aqueous species Ti(H2PO4)2(OH)3(H2O)⁻, octahedral, singlet, ligand bound by 2 phosphoryl O, protonated at phosphoryl O ×4; ligand, in any protonation state: phosphate
functional: ωB97M-V/SMD//B3LYP-D4 with no outer waters
min. WBO(Ti–O_phosphoryl): 0.41
maximal Wiberg bond index from Ti to a ligand phosphoryl O atom: 0.46
smallest Ti–O(hydroxide) Wiberg bond index (WBI): 0.72
WBI_max(Ti–OH): 0.99
Wiberg bond index between titanium and the aqua ligand: 0.28